Calculated properties

bare CoSi2(111), ending in a Si-Co-Si trilayer versus amorphous HfO2 with 6.7 OH per nm², initial uptake of tetrakis(dimethylamido)hafnium with no inhibitor, precursor pressure at the surface 10 Pa by transition-state theory on optB88-vdW//r2SCAN+rVV10 (no better than guessing on published processes) (remark: r2SCAN+rVV10 missed its lab check on sticking probabilities; first steps on ideal surfaces, not a film's selectivity; one patch of a glass that a learned potential made; this approach missed its lab check on selectivity; uptake on CoSi2(111) may be too high) => log10 of the uptake rate on CoSi2(111) over that on HfO2 (150 °C) 0.0, log10 of the uptake rate on CoSi2(111) over that on HfO2 (250 °C) 0.0, log10 of the uptake rate on CoSi2(111) over that on HfO2 (350 °C) 0.0